Computed values

Crystal; Symmetry; Theory; Volumetric mass density [g/cm3]; Decomposition energy (negative if stable) [meV atom⁻¹]; Cohesive energy [eV per atom]; N(EF) [per eV per atom]
CaCr4C4; I4/m, No. 87; r²SCAN; 5.06; 11; 5.24; 0.36